Simulation summary

formula & case & functional & remark & result \\
\hline
the reaction Ti(CH3CH(CH3)O)4(NH2)* → Ti(CH3CH(CH3)OH)(CH3CH(CH3)O)3(NH)* on N/Ti-terminated TiN(100) & - & harmonic transition-state theory on r2SCAN+rVV10//rev-vdW-DF2 & the same calculation in rev-vdW-DF2 missed its lab check on barriers & 200 °C forward rate constant, log10(k/s⁻¹) -3.2; 300 °C forward rate constant, log10(k/s⁻¹) -0.3; 400 °C forward rate constant, log10(k/s⁻¹) 1.7; log10 k$_{r}$ (s⁻¹) for the reverse reaction at 300 °C 11.5 \\
reaction cyclo[CH2CH2CH2CHCHCH]* → chd* + H* on Si-terminated tetragonal WSi2(112) & chd: 1,3-cyclohexadiene & harmonic transition-state theory on r2SCAN+rVV10//rev-vdW-DF2 & the same calculation in rev-vdW-DF2 missed its lab check on barriers; the barrier may be too low, as DFT didn't follow the whole path & 200 °C forward rate constant, log10(k/s⁻¹) 5.1; 300 °C forward rate constant, log10(k/s⁻¹) 6.4; 400 °C forward rate constant, log10(k/s⁻¹) 7.3; log10 of the backward rate constant in site⁻¹ s⁻¹ at 300 °C and unit coverages 1.7 \\
decomposition of surface-bound CH$_{2}$CCHC to surface-bound CHCCHC and hydrogen adatom on Co(0001) & - & harmonic transition-state theory on rev-vdW-DF2 & this method missed its lab check on barriers & 200 °C forward rate constant, log10(k/s⁻¹) 10.1; 300 °C forward rate constant, log10(k/s⁻¹) 10.7; 400 °C forward rate constant, log10(k/s⁻¹) 11.0; log10 of the backward rate constant in site⁻¹ s⁻¹ at 300 °C and unit coverages 5.8 \\
the reaction SiH2F* → SiHF* + H* on Ni-terminated δ-Ni2Si(100) (axes b < a < c) & - & harmonic transition-state theory on r2SCAN+rVV10//rev-vdW-DF2 & the same calculation in rev-vdW-DF2 missed its lab check on barriers & 200 °C forward rate constant, log10(k/s⁻¹) 9.6; 300 °C forward rate constant, log10(k/s⁻¹) 10.4; 400 °C forward rate constant, log10(k/s⁻¹) 11.0; log10 of the backward rate constant in site⁻¹ s⁻¹ at 300 °C and unit coverages 13.1 \\
CH$_{3}$C(CH$_{2}$)C(CH$_{2}$)CH$_{2}$* → CH$_{3}$C(CH)C(CH$_{2}$)CH$_{2}$* + H* on the Al-terminated RuAl(100) surface & - & harmonic transition-state theory on rev-vdW-DF2 & this method missed its lab check on barriers & 200 °C forward rate constant, log10(k/s⁻¹) 1.2; 300 °C forward rate constant, log10(k/s⁻¹) 3.4; 400 °C forward rate constant, log10(k/s⁻¹) 4.9; log10 of the backward rate constant in site⁻¹ s⁻¹ at 300 °C and unit coverages 6.5 \\
SiBr$_{2}$N(CH$_{3}$)$_{2}$(a) → SiBrN(CH$_{3}$)$_{2}$(a) + Br(a) on the Si-terminated (111) face of TiSi$_{2}$, Strukturbericht C54 & - & harmonic transition-state theory on r2SCAN+rVV10//rev-vdW-DF2 & the same calculation in rev-vdW-DF2 missed its lab check on barriers & 200 °C forward rate constant, log10(k/s⁻¹) 6.8; 300 °C forward rate constant, log10(k/s⁻¹) 7.8; 400 °C forward rate constant, log10(k/s⁻¹) 8.6; log10 of the backward rate constant in site⁻¹ s⁻¹ at 300 °C and unit coverages 8.9 \\
reaction MoF6* + SiH3* → MoF5* + SiH3F* on Si-terminated hexagonal MoSi2(10-11) & - & harmonic transition-state theory on r2SCAN+rVV10//rev-vdW-DF2 & the same calculation in rev-vdW-DF2 missed its lab check on barriers; the surface itself rearranges; only an estimate, as no saddle converged; further bonds break past the saddle & log10 k$_{fwd}$ (s⁻¹ per site, unit coverages) at 200 °C -12.9; log10 k$_{fwd}$ (s⁻¹ per site, unit coverages) at 300 °C -8.5; log10 k$_{fwd}$ (s⁻¹ per site, unit coverages) at 400 °C -5.4; log10 of the backward rate constant in site⁻¹ s⁻¹ at 300 °C and unit coverages -9.0 \\
transfer of one H atom from adsorbed cyclo[C(CCH$_{3}$)CHCHCHCH] to the surface, giving cyclo[C(CCH$_{3}$)CCHCHCH]*, on the silicon-terminated (111) facet of CoSi$_{2}$ & - & harmonic transition-state theory on RPBE//rev-vdW-DF2 & - & 200 °C forward rate constant, log10(k/s⁻¹) 10.7; 300 °C forward rate constant, log10(k/s⁻¹) 11.2; 400 °C forward rate constant, log10(k/s⁻¹) 11.6; log10 of the backward rate constant in site⁻¹ s⁻¹ at 300 °C and unit coverages 10.0 \\
the reaction cyclo[C(CH2CH3)(SiH2)CHCHCHCH]* → (EtCp)* + SiH2* on Si-terminated NiSi2(111) & - & harmonic transition-state theory on rev-vdW-DF2 & this method missed its lab check on barriers & 200 °C forward rate constant, log10(k/s⁻¹) 3.1; 300 °C forward rate constant, log10(k/s⁻¹) 4.8; 400 °C forward rate constant, log10(k/s⁻¹) 6.1; log10 of the backward rate constant in site⁻¹ s⁻¹ at 300 °C and unit coverages 2.2 \\
Langmuir–Hinshelwood step N$_{2}$H$_{4}$* + F* → NH$_{2}$NH* + HF* on the (110) surface of Mo precovered with 10.7 F per nm² & simulation cell of 1.12 nm² in the surface plane & harmonic transition-state theory on r2SCAN+rVV10//rev-vdW-DF2 & the same calculation in rev-vdW-DF2 missed its lab check on clean surfaces' barriers; the layer rearranges into a higher form than its reference, and a lower one may exist; the layer has a lower arrangement that the search missed & log10 k$_{fwd}$ (s⁻¹ per site, unit coverages) at 200 °C 1.4; log10 k$_{fwd}$ (s⁻¹ per site, unit coverages) at 300 °C 3.4; log10 k$_{fwd}$ (s⁻¹ per site, unit coverages) at 400 °C 4.8 \\
surface reaction Al(CH$_{3}$CH(CH$_{2}$)CH$_{3}$)3Cl(ads) + Ta(CH$_{3}$)$_{3}$Cl(ads) → Al(CH$_{3}$CH(CH$_{2}$)CH$_{3}$)2Cl(ads) + Ta(CH$_{3}$CH(CH$_{2}$)CH$_{3}$)(CH$_{3}$)$_{3}$Cl(ads) on Al$_{3}$Ta(110) with Al termination & - & harmonic transition-state theory on rev-vdW-DF2 & this method missed its lab check on barriers & log10 k$_{fwd}$ (s⁻¹ per site, unit coverages) at 200 °C -15.5; log10 k$_{fwd}$ (s⁻¹ per site, unit coverages) at 300 °C -10.7; log10 k$_{fwd}$ (s⁻¹ per site, unit coverages) at 400 °C -7.4 \\
cyclo[CH$_{2}$CH$_{2}$CH$_{2}$CH$_{2}$CH$_{2}$CH$_{2}$CHCH]* → cyclo[CH$_{2}$CH$_{2}$CH$_{2}$CHCH$_{2}$CH$_{2}$CHCH]* + H* on Cu(111) & - & harmonic transition-state theory on optB88-vdW//rev-vdW-DF2 & the same calculation in rev-vdW-DF2 missed its lab check on barriers & 200 °C forward rate constant, log10(k/s⁻¹) -2.3; 300 °C forward rate constant, log10(k/s⁻¹) 0.4; 400 °C forward rate constant, log10(k/s⁻¹) 2.2; log10 of the backward rate constant in site⁻¹ s⁻¹ at 300 °C and unit coverages 9.1; log10 of the reaction probability per gas-surface collision at 300 °C -9.3 \\
dissociation of adsorbed CH$_{2}$C(CH$_{2}$)NH$_{2}$ into CH$_{2}$C(CH$_{2}$)NH* and H* on Al-terminated θ-CuAl$_{2}$(001) & - & harmonic transition-state theory on optB88-vdW//rev-vdW-DF2 & the same calculation in rev-vdW-DF2 missed its lab check on barriers & 200 °C forward rate constant, log10(k/s⁻¹) 3.8; 300 °C forward rate constant, log10(k/s⁻¹) 5.3; 400 °C forward rate constant, log10(k/s⁻¹) 6.3 \\
the reaction CH3CHCH* → CH3CCH* + H* on W(110) & - & harmonic transition-state theory on rev-vdW-DF2 & this method missed its lab check on barriers; the saddle is mainly another motion than the bond's breaking & 200 °C forward rate constant, log10(k/s⁻¹) 12.3; 300 °C forward rate constant, log10(k/s⁻¹) 12.4; 400 °C forward rate constant, log10(k/s⁻¹) 12.4; log10 of the backward rate constant in site⁻¹ s⁻¹ at 300 °C and unit coverages -0.1 \\
the reaction Al(CH3CH(CH2)CH3)2(acac)* → Al(CH3CH(CH2)CH3)(acac)* + CH3CH(CH2)CH3* on Al/Sc-terminated Al3Sc(111) & acac: acetylacetonate & harmonic transition-state theory on optB88-vdW//rev-vdW-DF2 & the same calculation in rev-vdW-DF2 missed its lab check on barriers & 200 °C forward rate constant, log10(k/s⁻¹) 1.2; 300 °C forward rate constant, log10(k/s⁻¹) 3.3; 400 °C forward rate constant, log10(k/s⁻¹) 4.8; log10 of the backward rate constant in site⁻¹ s⁻¹ at 300 °C and unit coverages 0.4; log10 of the reaction probability per gas-surface collision at 300 °C -2.2 \\
reaction Ru(chd)(CO)* → Ru(CO)* + chd* on Ru(10-15) & chd: 1,3-cyclohexadiene & harmonic transition-state theory on r2SCAN+rVV10//rev-vdW-DF2 & the same calculation in rev-vdW-DF2 missed its lab check on barriers & 200 °C forward rate constant, log10(k/s⁻¹) 5.9; 300 °C forward rate constant, log10(k/s⁻¹) 7.3; 400 °C forward rate constant, log10(k/s⁻¹) 8.3; log10 of the backward rate constant in site⁻¹ s⁻¹ at 300 °C and unit coverages 4.5 \\
reaction Al(C2H5)* → Al* + C2H5* on Al-terminated Al3Ti(110) & - & harmonic transition-state theory on RPBE//rev-vdW-DF2 & - & 200 °C forward rate constant, log10(k/s⁻¹) -0.4; 300 °C forward rate constant, log10(k/s⁻¹) 1.8; 400 °C forward rate constant, log10(k/s⁻¹) 3.4; log10 of the backward rate constant in site⁻¹ s⁻¹ at 300 °C and unit coverages 6.5 \\
formation of MoO$_{2}$Cl* and NH$_{2}$* from MoO$_{2}$(NH$_{2}$)Cl* on the Mo/N-terminated (001) facet of β-phase Mo$_{2}$N & - & harmonic transition-state theory on RPBE//rev-vdW-DF2 & - & 200 °C forward rate constant, log10(k/s⁻¹) 3.8; 300 °C forward rate constant, log10(k/s⁻¹) 5.4; 400 °C forward rate constant, log10(k/s⁻¹) 6.6; log10 of the backward rate constant in site⁻¹ s⁻¹ at 300 °C and unit coverages 11.5 \\
CH$_{2}$NH* → CH$_{2}$* + NH* on Al-terminated γ-TiAl(110) & - & harmonic transition-state theory on r2SCAN+rVV10//rev-vdW-DF2 & the same calculation in rev-vdW-DF2 missed its lab check on barriers; the slab's lower magnetic state isn't used & 200 °C forward rate constant, log10(k/s⁻¹) 6.5; 300 °C forward rate constant, log10(k/s⁻¹) 7.7; 400 °C forward rate constant, log10(k/s⁻¹) 8.6; log10 of the backward rate constant in site⁻¹ s⁻¹ at 300 °C and unit coverages -6.5; log10 of the reaction probability per gas-surface collision at 300 °C 0.0 \\
formation of Rh* and CO* from Rh(CO)* on Rh(111) precovered with 7.9 × 10¹⁴ O atoms/cm² & simulation cell of 1.01 nm² in the surface plane & harmonic transition-state theory on optB88-vdW//rev-vdW-DF2 & the same calculation in rev-vdW-DF2 missed its lab check on clean surfaces' barriers; the layer rearranges into a higher form than its reference, and a lower one may exist; the search may have missed a lower arrangement of the layer & 200 °C forward rate constant, log10(k/s⁻¹) 4.8; 300 °C forward rate constant, log10(k/s⁻¹) 6.2; 400 °C forward rate constant, log10(k/s⁻¹) 7.2; log10 of the backward rate constant in site⁻¹ s⁻¹ at 300 °C and unit coverages 6.0 \\
CH$_{2}$CCH$_{2}$* → CH$_{2}$CCH* + H* on Al/Rh-terminated RhAl(110) & - & harmonic transition-state theory on r2SCAN+rVV10//rev-vdW-DF2 & the same calculation in rev-vdW-DF2 missed its lab check on barriers & 200 °C forward rate constant, log10(k/s⁻¹) 6.8; 300 °C forward rate constant, log10(k/s⁻¹) 8.0; 400 °C forward rate constant, log10(k/s⁻¹) 8.8; log10 of the backward rate constant in site⁻¹ s⁻¹ at 300 °C and unit coverages 2.7; log10 of the reaction probability per gas-surface collision at 300 °C 0.0 \\
c-[CCCH$_{2}$CH$_{2}$CCCH$_{2}$CH]* → CCH$_{2}$CH$_{2}$CCCH$_{2}$CHC* on Ir(111) & - & harmonic transition-state theory on RPBE//rev-vdW-DF2 & - & 200 °C forward rate constant, log10(k/s⁻¹) 2.8; 300 °C forward rate constant, log10(k/s⁻¹) 4.6; 400 °C forward rate constant, log10(k/s⁻¹) 5.9; log10 k$_{r}$ (s⁻¹) for the reverse reaction at 300 °C -4.0 \\
splitting of adsorbed CH$_{3}$I into adsorbed CH$_{3}$ and one iodine adatom on the nitrogen-terminated (10-11) plane of epsilon-phase TaN & - & harmonic transition-state theory on RPBE//rev-vdW-DF2 & - & 200 °C forward rate constant, log10(k/s⁻¹) 6.6; 300 °C forward rate constant, log10(k/s⁻¹) 7.7; 400 °C forward rate constant, log10(k/s⁻¹) 8.4; log10 of the backward rate constant in site⁻¹ s⁻¹ at 300 °C and unit coverages -10.7; log10 of the reaction probability per gas-surface collision at 300 °C -1.3 \\
reaction Al(C2H5)3* → Al(C2H5)2* + C2H5* on Al/Ni-terminated NiAl(110) precovered with 6.4 CO per nm² & simulation cell of 0.94 nm² in the surface plane & harmonic transition-state theory on optB88-vdW//rev-vdW-DF2 & the same calculation in rev-vdW-DF2 missed its lab check on clean surfaces' barriers; the saddle has no imaginary mode on a rigid slab; may be too fast, as any rise to the separated fragments isn't counted & 200 °C forward rate constant, log10(k/s⁻¹) 5.9; 300 °C forward rate constant, log10(k/s⁻¹) 6.8; 400 °C forward rate constant, log10(k/s⁻¹) 7.3; log10 of the reactive sticking coefficient at 300 °C, neglecting site blocking by the layer -3.3 \\